Compound & Symmetry & Case & Method & Result \\
\hline
TaMn2B4 & Immm & (110) surface & DFT-r2SCAN & E_vac − EF 4.5 eV \\
CdZn4Te4Se & Imm2 & neutral Cd vacancy, Cd-rich & r2SCAN+rVV10 & formation energy E_f 2.7 eV \\
HfNi2Si3(118) & I4/mmm, no. 139 & non-spin-polarized & DFT-r2SCAN & E_surf 2.1 J m⁻² \\
Ba2SnTe3 & C2/c, no. 15 & - & HSEsol & theoretical smallest valence-to-conduction band separation at the same k-point 2.19 eV; theoretical density 5.48 g/cm³; E_hull (compound itself excluded from the hull) 49 meV/atom \\
Ca2HfO4 & Pbam, no. 55 & Bi_Hf & the study of a defect (r2SCAN, against HSE06's band edges, with one trapped carrier's self-interaction removed) & mid-gap defect formation energy in the most favourable chemical-potential limit 0.42 eV \\
CaGe(BO3)2 & R-3, no. 148 & - & DFT-r2SCAN & mean atomic volume 10 Å^3/atom \\
HfPtZn & Cmcm & - & DFT-PBEsol & theoretical band-gap energy 0.0 eV \\
Sr16BiCo7Nb8O48 & P-1, no. 2 & - & r2SCAN+U & formation energy from the elements -2.8 eV/atom \\